Computed values

[DFT-HSE06] TiO2 (titanium(IV) oxide) (Fd-3m, no. 227): calculated widest gap near the Fermi level = 4.849 eV, calculated gap between filled and empty levels = 4.849 eV; vs measured: TiO2 (phase not stated): band gap 3.2 eV (pure)
[DFT-r2SCAN] NbMoN2 (P3m1), (11-20) surface, 7.3 Å film: surface energy = 2.74 J/m2
[DFT-PBEsol] ZrNbCN(11-20) (R3m, no. 160), 9.6 Å film: density of states within about 0.2 eV of the Fermi level = 0.313 states/eV per atom
[LAK] AuCu2AsS4 (P-42m): density of states within about 0.4 eV of the Fermi level = 0.429 states/eV per atom
[DFT-PBE] Hf (hafnium metal), (11-20) surface slab, about 10 Å thick, with Sc for the outermost Hf: calculated band gap = 0.00 eV
[RPBE] CoAuSe4 (P21/c), (010) surface, 9.0 Å film (remark: doubtful: it includes the strain energy of another functional's geometry): surface energy = 0.19 J/m2
[DFT-r2SCAN] Ru2ZnGe (P4/mmm, no. 123), neutral interstitial O atom, 32-atom cell: density of states within about 0.4 eV of the Fermi level = 0.689 states/eV per atom
[DFT-r2SCAN] HfRe2 (P63/mmc), (10-10) surface, 4.5 Å film (remark: doubtful: it includes the strain energy of another functional's geometry): surface energy = 3.22 J/m2
[PET-OMAD-S (machine-learned potential)] LaAuAl3(100) (I4mm, no. 107), 6.5 Å film: surface energy = 1.13 J/m2
[DFT-r2SCAN] Pt2SSe3 (Pm), sheet, 1 layer (remark: doubtful): ionization energy = 5.94 eV
[DFT (LDA)] CuNiSe2 (P3m1, no. 156), neutral antisite Se on the Cu sublattice (site 1 of 3), 36-atom cell: density of states within about 0.4 eV of the Fermi level = 0.553 states/eV per atom
[DFT (LDA)] SnCuO2 (P4mm, no. 99), 2D sheet, 3 layers (remark: doubtful): density of states within about 0.2 eV of the Fermi level = 0.476 states/eV per atom
[DFT-PBE] MoSSe, substitutional Bi on the Mo site in a sheet, 1 in 12: lattice constant a = 3.329 Å, height between the outermost atoms = 3.312 Å, mean distance from the doped site to its 6 nearest neighbours = 2.770 Å, change in area per atom = 4.981 %
[DFT-PBEsol] TaWN2 (Pmm2), F substituting for N (next to 4 Ta and 2 W), 25% F: lattice constant a = 2.937 Å, lattice constant b = 2.848 Å, lattice constant c = 5.240 Å, mean distance from the doped site to its 6 nearest neighbours = 2.362 Å, change in volume per atom = 6.066 %
[DFT-r2SCAN] InGa3Al2N6 (P-4m2, no. 115), substitutional Sc on the In site, 1 in 4: substitution energy = -3.59 eV
[PBE+D3] Sb2S3 (antimony(III) sulfide) (R-3m, no. 166), 2D sheet, 2 layers: electron affinity = 5.30 eV